Calculated properties

| Crystal | Space group | Theory | Lattice constant a [Å] | Unit-cell parameter c [Å] | D_calc [g cm⁻³] | Average nearest-neighbor distance [Å] | Shortest interatomic contact [Å] | observed |
|---|---|---|---|---|---|---|---|---|
| Au4 V1 | I4/m | GGA-PBEsol | 6.399 | 3.977 | 17.11 | 2.797 | 2.791 | a = 6.4, c = 3.98 Å (Ni4Mo type) |